First-principles data

Calculations on NiAgCo3 in Cm with MACE-MPA-0 (machine-learned potential) yield a lowest zone-center optical phonon frequency (negative if imaginary) of 104.6 cm-1.